First-principles data

MgMn₂O₄ (magnesium manganese(III) oxide) in Imma / r2SCAN+U / hole effective mass along [100]: 0.74 mₑ / c-axis hole mass mh,c: 1.1 mₑ / mh* along b: 4.1 mₑ